Computed values

- *CH3CH(CH3)OH → *CH3CH(CH3)O + *H on CH2CHCH2*-precovered Mo(110), 2.7 CH2CHCH2* nm⁻², in-plane cell area 1.12 nm²: RPBE//rev-vdW-DF2 (remark: the barrier may be too high, as the path starts above the reactants' lowest state; any barrier to entering the layer is left out) transition-state energy relative to the gas-phase reactant 0.93 eV
- reaction Ru(CH2CHCHCH2)(PhEt)* → Ru(PhEt)* + CH2CHCHCH2* on Ru(10-15) precovered with 1.2 PhEt per nm², 1.69 nm² cell, PhEt: ethylbenzene: rev-vdW-DF2 (remark: this method missed its lab check on clean surfaces' barriers; the barrier may be too high, as the path starts above the reactants' lowest state; the saddle has no imaginary mode on a rigid slab) transition-state energy relative to the gas-phase reactant -4.21 eV